With PBEsol on HSE06 geometries, we obtain for Cl substituting for C paired with P substituting for C (Cl_C–P_C) in 4H-carborundum (4H polytype, charge -1, spin 1/2, on the hexagonal site of C and the quasi-cubic site of C, about C1 symmetry, nucleus: P with 4 Si at 2.10 to 2.15 Å, part of the defect, 4.85 Å from the atom with the most spin) (remark: probably depends on the cell's size) a net spin on the atom (in its Voronoi cell) of 0.000 electrons. Calculations on Mg on Hf's site next to N on O's site in HfO2 (Pca21) (charge +2, spin 1/2, on the O site with 3 Hf at a mean 2.10 Å, about C1 symmetry, nucleus: Hf with 7 O at 2.08 to 2.28 Å, 3.02 Å from the atom with the most spin) with HSE06 (remark: the electron may be partly the host's own) yield a net spin on the atom (in its Voronoi cell) of 0.010 electrons, a net s spin on the atom (in its PAW sphere) of 0.001 electrons, a net p spin on the atom (in its PAW sphere) of 0.002 electrons and a net d spin on the atom (in its PAW sphere) of 0.007 electrons. With PBEsol on HSE06 geometries, we obtain for Pt on Si's site next to Se on Si's site in diamond cubic Si (Fd-3m) (charge 0, spin 1, about C3v symmetry, nucleus: Si with 3 Si at 2.34 to 2.36 Å and 1 Se at 2.42 Å, 3.92 Å from the atom with the most spin, mean of 3 alike) (remark: the ground state is unsure; a mean over unlike nuclei or directions; not a gapped ground state in this method; sensitive to the k-mesh) a net spin on the atom (in its Voronoi cell) of 0.081 electrons. With r2SCAN on HSE06 geometries, we obtain for F substituting for O paired with N substituting for O (F_O–N_O) in cubic yttrium(III) oxide (Ia-3) (charge +1, spin 1/2, about C1 symmetry, nucleus: F with 4 Y at 2.33 to 2.53 Å, part of the defect, 2.96 Å from the atom with the most spin) a net spin on the atom (in its Voronoi cell) of 0.000 electrons. With HSE06, we obtain for Be substituting for Al paired with Si substituting for Al (Be_Al–Si_Al) in wurtzite aluminium nitride (charge +1, spin 1/2, about Cs symmetry, nucleus: Si with 4 N at 1.77 to 1.78 Å, part of the defect, 4.97 Å from the atom with the most spin) a net spin on the atom (in its Voronoi cell) of 0.001 electrons and a net p spin on the atom (in its PAW sphere) of 0.001 electrons. With HSE06, we obtain for La substituting for Hf paired with a Si-on-Hf antisite defect (La_Hf–Si_Hf) in hafnon (hafnium orthosilicate) (charge -2, spin 1/2, about C1 symmetry, nucleus: La with 8 O at 2.29 to 2.46 Å, part of the defect, 3.29 Å from the atom with the most spin) a net spin on the atom (in its Voronoi cell) of 0.002 electrons and a net f spin on the atom (in its PAW sphere) of 0.001 electrons. Calculations on Mg substituting for Ga paired with a missing P atom (Mg_Ga–V_P) in zincblende gallium(III) phosphide (F-43m) (charge +1, spin 1/2, about C3v symmetry, nucleus: Ga with 3 P at 2.32 Å, with the most spin, mean of 3 alike) with DD-PBE0 on HSE06 geometries (remark: this charge is never the stable one) yield a net spin on the atom (in its Voronoi cell) of 0.173 electrons. Calculations on N substituting for O paired with Nb substituting for Zr (N_O–Nb_Zr) in monoclinic zirconium oxide (P21/c) (charge +1, spin 1/2, on the O site with 3 Zr at a mean 2.09 Å, about C1 symmetry, nucleus: Zr with 6 O at 2.06 to 2.25 Å and 1 N at 2.19 Å, 2.19 Å from the atom with the most spin) with PBEsol on HSE06 geometries (remark: this charge is never the stable one) yield a net spin on the atom (in its Voronoi cell) of 0.003 electrons. Calculations on Mn substituting for Ga paired with P substituting for N (Mn_Ga–P_N) in wurtzite gallium(III) nitride (charge +2, spin 1, about C3v symmetry, nucleus: P with 1 Mn at 2.16 Å and 3 Ga at 2.27 Å, part of the defect, 2.16 Å from the atom with the most spin) with HSE06 yield a net spin on the atom (in its Voronoi cell) of -0.128 electrons, a net s spin on the atom (in its PAW sphere) of -0.006 electrons, a net p spin on the atom (in its PAW sphere) of -0.094 electrons and a net d spin on the atom (in its PAW sphere) of 0.008 electrons. With DD-PBE0 on HSE06 geometries, we obtain for Y substituting for Hf (Y_Hf) in ordered Hf0.5Zr0.5O2 (Pc) (polar orthorhombic phase, Hf and Zr in alternate (001) planes, charge +1, spin 1, about C1 symmetry, nucleus: Hf with 7 O at 2.01 to 2.20 Å, 2.2 Å from the atom with the most spin) (remark: a lower, rearranged state exists; the defect's images may have set the spin's place) a net spin on the atom (in its Voronoi cell) of -0.022 electrons. Calculations on F on O's site next to F on O's site in alpha-Al2O3 (R-3c) (charge +1, spin 1/2, about C2 symmetry, nucleus: F with 2 Al at 1.80 to 1.86 Å, part of the defect, 2.38 Å from the atom with the most spin, mean of 2 alike) with r2SCAN on HSE06 geometries (remark: this charge is never the stable one) yield a net spin on the atom (in its Voronoi cell) of 0.125 electrons. With r2SCAN on HSE06 geometries, we obtain for Fe substituting for Si (Fe_Si) in zincblende Si0.5Ge0.5 (F-43m) (an ordered alloy, charge -2, spin 2, about Td symmetry, nucleus: Ge with 3 Si at 2.38 to 2.39 Å and 1 Fe at 2.43 Å, 2.43 Å from the atom with the most spin, mean of 4 alike) a net spin on the atom (in its Voronoi cell) of 0.105 electrons. Calculations on a substitutional Al impurity paired with a substitutional N impurity (Al_C–N_C) in carbon (C) (Fd-3m) (charge +1, spin 1/2, about Cs symmetry, nucleus: C with 4 C at 1.52 to 1.55 Å, 2.36 Å from the atom with the most spin, mean of 2 alike, the lower in isotropic coupling's size of 2 such) with r2SCAN on HSE06 geometries (remark: probably depends on the cell's size) yield a net spin on the atom (in its Voronoi cell) of 0.019 electrons. With PBEsol on HSE06 geometries, we obtain for an interstitial Ir atom (Ir_i) in beta-trisilicon tetranitride (P63/m) (charge -2, spin 1/2, about C3h symmetry, nucleus: Si with 4 N at 1.71 to 1.74 Å, 3.98 Å from the atom with the most spin, mean of 6 alike) (remark: this charge is never the stable one) a net spin on the atom (in its Voronoi cell) of 0.003 electrons. With PBEsol on HSE06 geometries, we obtain for Si substituting for La paired with an O self-interstitial (Si_La–O_i) in hexagonal lanthanum(III) oxide (charge +2, spin 1/2, about Cs symmetry, nucleus: La with 8 O at 2.31 to 3.20 Å, 2.59 Å from the atom with the most spin, mean of 2 alike) a net spin on the atom (in its Voronoi cell) of 0.000 electrons.